First-principles data

Within SevenNet-0+D3(BJ) (machine-learned potential), Al_Cd (site 2 of 3) in Cd5ZnSe6 (R3, no. 146) (1 in every 10 substituted) is found to have a substitution energy of -0.57 eV.
Co_Cr in Mo3CrN4 (P-3m1, no. 164) (1 in every 4 substituted) was studied in PBEsol, where its substitution energy equals 1.33 eV.